Simulation summary

compound; system; functional; shortest bond from adsorbate N to surface Ru [Å]; longest N-H bond length within the adsorbate [Å]
NH2 adsorbed on Ru(0001) precovered with 1.9 Me-amd per nm²; 1.59 nm² cell, Me-amd: N,N'-dimethylacetamidinate; rev-vdW-DF2; 2.12; 1.03